When tetragonal RuAl<sub>2</sub> (I4/mmm, no. 139) is calculated with r²SCAN, the volume per atom is 13.7 A^3/atom.
When KPd4S8 (P-1) is calculated with r²SCAN, the volume per atom is 26.6 A^3/atom.
We ran r2SCAN+U+rVV10 on rhombohedral MnRuBr<sub>6</sub> (R-3, no. 148) and found that its volume per atom is 25.4 A^3/atom.
We ran r²SCAN on Eu2AlTaO6 (Fm-3m) and found that its volume per atom is 11.8 A^3/atom.
We ran r2SCAN+U on orthorhombic K<sub>4</sub>Ni<sub>3</sub>F<sub>11</sub> (Cmmm, no. 65) and found that its volume per atom is 14.1 A^3/atom.
We ran r²SCAN on Be3As2 (P42/nmc) and found that its volume per atom is 14.8 A^3/atom.
When hexagonal KBa<sub>2</sub>Ag<sub>6</sub> (P6/mmm, no. 191) is calculated with r²SCAN, the volume per atom is 29.7 A^3/atom.
We ran PBE on rhombohedral Li<sub>6</sub>BN<sub>3</sub> (R-3c, no. 167) and found that its volume per atom is 8.2 A^3/atom.
We ran r2SCAN+rVV10 on monoclinic U<sub>2</sub>O<sub>3</sub>Cl<sub>4</sub> (C2/m, no. 12) and found that its volume per atom is 22.6 A^3/atom.
When tetragonal KCuNiSe<sub>2</sub> (I-4m2, no. 119) is calculated with r²SCAN, the volume per atom is 21.4 A^3/atom.
When hexagonal MnPdGa (P6<sub>3</sub>/mmc, no. 194) is calculated with r2SCAN+rVV10, the volume per atom is 14.7 A^3/atom.
We ran r²SCAN on monoclinic Sr<sub>2</sub>MnSbO<sub>6</sub> (C2/m, no. 12) and found that its volume per atom is 12.5 A^3/atom.